DFT results

With r2SCAN, we obtain for F on O's site next to N on O's site in cubic Sc2O3 in Ia-3 (charge 0) a net Bader charge of one oxygen atom located 4.9 Å from the centre of the defect of -1.37 e and a net Bader charge of one oxygen atom located 5.1 Å from the centre of the defect of -1.37 e.
Calculations on an O atom (bonded to C; one of 2 alike) of intact adsorbed dicobalt hexacarbonyl tert-butylacetylene on bare Mo(110) (coverage 0.65 per nm²) with r2SCAN on r2SCAN+rVV10 geometries (remark: partly dissociated, with a bond stretched by over 18%; a charge-transfer final state, so the main line may lie higher) yield a Bader charge of O with the core hole (hole charge included) of -0.71 e and an adsorbate's uptake of Bader electrons in response to core ionisation (overstates the charge transfer) of 0.90.
With r2SCAN on r2SCAN+rVV10 geometries, we obtain for an O atom (bonded to H and C, and to Pt of the surface) of intact adsorbed iPrOH on adsorbate-free Pt(111) (coverage 0.94 per nm²) a ground-state partial charge on O from Bader analysis of -1.12 e, a Bader charge of O with the core hole (hole charge included) of -0.81 e and an adsorbate's uptake of Bader electrons in response to core ionisation (overstates the charge transfer) of 0.38.
With r2SCAN on r2SCAN+rVV10 geometries, we obtain for a surface O atom (bonded to H and Si, and to Fe of the adsorbate; donating an H bond to O; 0.3 Å below the adsorbate-free surface's top heavy atom) beside the adsorbed product of the step Fe(CO)5 → Fe(CO)4* + CO on α-cristobalite SiO2(101) with 4.9 single silanols per nm² (coverage 0.61 per nm²) (remark: the product may have lower forms; less sure, as electrons probably drifted into a level that the hole pulls down) a Bader charge of O with the core hole (hole charge included) of -0.89 e.
With r2SCAN on r2SCAN+rVV10 geometries, we obtain for an O atom (bonded to C and Al, and to Hf of the surface) of intact adsorbed AlMe2(OiPr) on pristine monoclinic HfO2(-111) (coverage 0.76 per nm²) a ground-state partial charge on O from Bader analysis of -1.34 e, a Bader charge of O with the core hole (hole charge included) of -0.79 e and an adsorbate's uptake of Bader electrons in response to core ionisation (overstates the charge transfer) of 0.18.
Calculations on Ta replacing Hf paired with N replacing O in ordered Hf0.5Zr0.5O2 in Pc, #7 (polar orthorhombic phase, Hf and Zr in alternate (001) planes, charge +2, on the O site with 2 Hf at 2.04 to 2.13 Å and 1 Zr at 2.17 Å, atom: O with 1 N at 1.55 Å, 1 Ta at 1.97 Å and 1 Zr at 2.23 Å, 1.5 Å from the defect) with r2SCAN yield a ground-state q_Bader(O) of -0.90 e and a Bader charge difference Δq of O (defective minus pristine crystal) of 0.42 e.
Calculations on a surface O atom (bonded to H and 2 Ga; level with the adsorbate-free surface's top heavy atom) beside the adsorbed product of the step NH3 → NH2* + H* (NH3 dissociates at a bond to H) on bare (010) face of beta-Ga2O3 (coverage 0.73 per nm²) with r2SCAN on r2SCAN+rVV10 geometries (remark: the surface is metastable, as it has a lower form; the product may have lower forms) yield a ground-state partial charge on O from Bader analysis of -1.28 e and a Bader charge of O with the core hole (hole charge included) of -0.81 e.
Calculations on an extra O atom in amorphous ZrB2 (in one cell, at the most stable site, with nearby atoms Zr 2.07, Zr 2.08, Zr 2.08, Zr 2.10 Å away) with r2SCAN (remark: a learned potential made the glass) yield an AIM charge of O of -1.35 e, a rough estimate of the partial volume of oxygen of 6.7 Å^3 and a displacement of the most displaced host atom (B) of 0.39 Å.
Calculations on a surface O atom (bonded to 3 Zr, and to Mg of the adsorbate; 0.8 Å below the adsorbate-free surface's top heavy atom) beside intact adsorbed MgCp2 on hydroxylated monoclinic ZrO2(-111), with 4.5 bridging OH per nm² (coverage 0.75 per nm²) with r2SCAN on r2SCAN+rVV10 geometries (remark: partly dissociated, with a bond stretched by over 18%; a bond of the surface opens) yield a ground-state partial charge on O from Bader analysis of -1.42 e and a Bader charge of O with the core hole (hole charge included) of -0.87 e.
Calculations on an O atom (in OH; bonded to H, and to 4 Cu of the surface) of the adsorbed product of the step H2O → OH* + H* (H2O dissociates at a bond to H) on adsorbate-free Cu(100) (coverage 0.99 per nm²) with r2SCAN on r2SCAN+rVV10 geometries (remark: the product may have lower forms) yield a ground-state partial charge on O from Bader analysis of -1.27 e, a Bader charge of O with the core hole (hole charge included) of -0.89 e and an adsorbate's uptake of Bader electrons in response to core ionisation (overstates the charge transfer) of 0.46.
Calculations on Ti replacing Hf paired with B replacing Si in zircon-type hafnium orthosilicate (charge -1, atom: O with 1 B at 1.52 Å, 1 Ti at 2.00 Å and 1 Hf at 2.15 Å, 1.5 Å from the defect) with r2SCAN yield a ground-state q_Bader(O) of -1.33 e and a Bader charge difference Δq of O (defective minus pristine crystal) of 0.15 e.
With r2SCAN on r2SCAN+rVV10 geometries, we obtain for a surface O atom (bonded to Ti, and to Ti of the adsorbate; 0.1 Å below the adsorbate-free surface's top heavy atom; one of 2 alike) beside the adsorbed product of the step O-H* + O-Ti(NEt2)3* → (O)2Ti(NEt2)2* + HNEt2 (earlier: Ti(NEt2)4 binds at O-H and loses NEt2 as HNEt2) on OH-terminated anatase TiO2(001) (4.7 terminal OH nm⁻²) (coverage 0.78 per nm²) (remark: the real surface's full reconstruction is left out; the product may have lower forms) a ground-state partial charge on O from Bader analysis of -1.09 e and a Bader charge of O with the core hole (hole charge included) of -0.70 e.
Calculations on a surface O atom (bonded to H and Al, and to In of the adsorbate; accepting an H bond from N, donating an H bond to O; level with the adsorbate-free surface's top heavy atom) beside intact adsorbed InMe3 on AlN(10-10), with one OH on each top Al and one H on each top N (coverage 1.08 per nm²) with r2SCAN on r2SCAN+rVV10 geometries (remark: the surface is metastable, as it has a lower form) yield a ground-state partial charge on O from Bader analysis of -1.48 e and a Bader charge of O with the core hole (hole charge included) of -0.91 e.
With r2SCAN on r2SCAN+rVV10 geometries, we obtain for an O atom (bonded to Ru) of intact adsorbed RuO4 on pristine GaAs(110) (coverage 0.74 per nm²) (remark: partly dissociated, with a bond stretched by over 18%; a bond of the surface opens; less sure, as electrons probably drifted into a level that the hole pulls down) a Bader charge of O with the core hole (hole charge included) of -0.40 e and an adsorbate's uptake of Bader electrons in response to core ionisation (overstates the charge transfer) of 0.75.
With r2SCAN (VASP), we obtain for substitutional O on the C site at the (5,3) triple Shockley stacking fault on the (0001) plane in carborundum in P6_3mc, #186 (4H polytype, Zhdanov numbers counted towards the Si face, charge 0) a Bader charge of O at the site nearest the fault plane of -1.7 e, a d_min(O–Si) at the site closest to the fault plane of 1.874 Å, a distance of the O atom from its nominal position when occupying the site nearest the fault plane of 0.28 Å, a QTAIM charge of O at a site remote from the fault of -1.7 e, a smallest oxygen–silicon separation well away from the fault of 1.675 Å and an off-center displacement of O far from the fault of 0.71 Å.
Calculations on Ga on Al's site next to La on Al's site in alpha-Al2O3 in R-3c (charge 0) with r2SCAN yield an O QTAIM charge (single atom, 3.9 Å from the defect centre, higher-valued of 2 site types there) of -1.61 e, a net Bader charge of one aluminum atom located 4.1 Å from the centre of the defect of 2.52 e, a net Bader charge of one aluminum atom located 4.3 Å from the centre of the defect of 2.52 e and a net Bader charge of one oxygen atom located 4.3 Å from the centre of the defect of -1.67 e.
Calculations on a surface O atom (bonded to H and 3 Zn; donating an H bond to O; 1.7 Å below the adsorbate-free surface's top heavy atom) beside reacted HCOOH (split into CHO2 (on Zn) and H (on O)) on hydroxylated wurtzite ZnO(10-10) slab with surface densities of 3.0 terminal OH, 3.0 bridging OH and 3.0 H2O per nm² (coverage 0.75 per nm²) with r2SCAN on r2SCAN+rVV10 geometries (remark: other products may be lower) yield a ground-state partial charge on O from Bader analysis of -1.33 e and a Bader charge of O with the core hole (hole charge included) of -0.88 e.
With r2SCAN on r2SCAN+rVV10 geometries, we obtain for an O atom (in HO2; bonded to H and O, and to In of the surface) of the adsorbed product of the step OH* + H2O2 → OOH* + H2O on OH-terminated bixbyite In2O3(111) with a bridging OH density of 3.4 nm⁻² (coverage 0.56 per nm²) (remark: the product may have lower forms) a ground-state partial charge on O from Bader analysis of -0.72 e.